Calculated properties

r2SCAN with HSE06 band edges run on CaBi₆V₄O₂₀ in P1̄, point defect Pb(Bi), Wyckoff position 2i (0.2, 0.71, 0.67) finished: (+/−) charge transition level above the VBM = 0.98 eV, (+/−) charge transition level below the CBM = 3.00 eV
r2SCAN meta-GGA run on sodium dichromate (Na₂Cr₂O₇) in P1̄, (101) facet, top layer O, then NaO₂ finished: surface relaxation Δz of the outer O atoms (relative to the slab center, outward positive) = 0.03 Å